formula	space group	case	theory	remark	result
VTaO4 (001)	P2_1/c	5.0 Å thick film	HSE06 hybrid DFT	-	electron affinity χ 3.6 eV
WSnS4	-	ultrathin sheet	HSE06 hybrid DFT	doubtful	density of states within about 0.4 eV of the Fermi energy 0.262 states/eV per atom
CuAuAl2Se4	I-4	-	r2SCAN meta-GGA	-	incompressibility 70 GPa
TiBr2I	Cmcm	-	HSE06+D3(BJ)	doubtful: the cell's symmetry or starting geometry may have kept it from a lower structure	largest atomic spin magnetic moment 0.216 μ_B
ordered W0.5Mo0.5SeTe	Cm	ultrathin sheet, thickness 1 layer	optB88-vdW	-	ionisation energy 5.0 eV
BaIrCu (100)	C2/m	5.3 Å thick film	r2SCAN meta-GGA	-	density of states within about 0.2 eV of the Fermi energy 0.404 states/eV per atom
ordered W0.5Mo0.5S1.5Se0.5	P-6m2	substitutional Ti on the W site (site 2 of 2), 1 in every 6 substituted	PBEsol0	-	calculated widest band gap in the vicinity of the Fermi level 0.311 eV; calculated highest occupied to lowest unoccupied eigenvalue gap 0.000 eV
BiTaO4	Pnc2	neutral Ta vacancy, 24-atom cell, from the pure elements	DFT (PBEsol)	-	energy of formation 14.1 eV
RaPo3 (100)	P4/mbm	8.2 Å thick film	r2SCAN meta-GGA	-	E_surf 0.2 J m-2
YGe3 (110)	Cmcm	11.8 Å thick film	HISS	-	density of states within about 0.2 eV of the Fermi energy 0.322 states/eV per atom
Cs3Rb2CuBiSb	R3m	-	DFT (PBEsol)	doubtful	ε_s 15
AgCu5	Cmmm	substitutional Mn on the Cu site (site 2 of 3), 1 in every 30 substituted	r²SCAN+rVV10	-	density of states within about 0.4 eV of the Fermi energy 0.298 states/eV per atom; spin polarization near E_F -5.23 %; net magnetic moment of the simulation cell (spin only) 4.409 μ_B; largest atomic spin magnetic moment 4.083 μ_B
ordered Si0.625Ge0.375N2	P-1	-	PET-OMat-S (machine-learned potential)	-	incompressibility 285 GPa
ordered MgAl0.5Ga1.5GeN4	Cm	-	HSE06 hybrid DFT	-	calculated band gap E_g 1.8 eV
ordered BaMgAuSi1.5Ge0.5	C2	-	PET-MAD-S 1.6 (machine-learned potential)	-	shear modulus (VRH average) 42.64 GPa; modulus of elasticity (Hill average) 104.0 GPa; highest phonon frequency at q = 0 for the cell used in the calculation 349.0 1/cm; energy relative to the composition-weighted average of BaMgAuSi2 and BaMgAuGe2 in their I-4m2 forms -0.463 meV/atom; ν (Hill average) 0.219; polycrystalline longitudinal sound velocity 4.264 km/s
Pt4Ag (10-11)	R-3m	7.2 Å thick film	r2SCAN meta-GGA	-	E_surf 1.8 J m-2